Simulation summary

When CaSc4Rh5 (P4/mmm) is calculated with r2SCAN, from the Fermi surface, the average Drude plasma frequency is 4.47 eV.